Simulation summary

* YRhSi [Pnma], r2SCAN structure, axes b < a < c: LAK + Boltzmann transport with a constant mean free path (remark: the same calculation in r2SCAN missed its lab check) ordinary weak-field Hall coefficient at 295 K (negative if electron-like) (field along a) 2.46 ×10⁻¹⁰ m³/C, ordinary weak-field Hall coefficient at 295 K (negative if electron-like) (field along b) 2.19 ×10⁻¹⁰ m³/C, ordinary weak-field Hall coefficient at 295 K (negative if electron-like) (field along c) -3.78 ×10⁻¹⁰ m³/C, ordinary weak-field Hall coefficient at 295 K (negative if electron-like) (averaged over directions) 0.290 ×10⁻¹⁰ m³/C
* Pd5TlSe [P4/mmm], r2SCAN structure: LAK + Boltzmann transport with a constant mean free path (remark: the same calculation in r2SCAN missed its lab check) ordinary weak-field Hall coefficient at 295 K (negative if electron-like) (field along a) -6.59 ×10⁻¹⁰ m³/C, ordinary weak-field Hall coefficient at 295 K (negative if electron-like) (field along c) -1.36 ×10⁻¹⁰ m³/C, ordinary weak-field Hall coefficient at 295 K (negative if electron-like) (averaged over directions) -4.85 ×10⁻¹⁰ m³/C